According to r²SCAN, BaIn6Ge2 [P4/mmm] has a mean atoms-in-molecules (AIM) charge on Ba of 1.24 e, a mean atoms-in-molecules (AIM) charge on In of 0.04 e and a mean atoms-in-molecules (AIM) charge on Ge of -0.76 e.
According to r2SCAN+U, CuNi2(PO4)2 [P21/c, #14] has an average spin moment m_s per Cu site including the moments it induces of 1 μ_B and an average spin moment m_s per Ni site including the moments it induces of 2 μ_B.